Simulation summary

compound & space group & theory & birefringence & refractive index \\
\hline
BiSr$_2$I & R$\bar{3}$m & r²SCAN, of the electrons alone, at long wavelengths & 0.202 & 2.503 \\
Li$_2$GeF$_6$ & P4$_2$/mnm & r²SCAN, of the electrons alone, at long wavelengths & 0.013 & 1.438 \\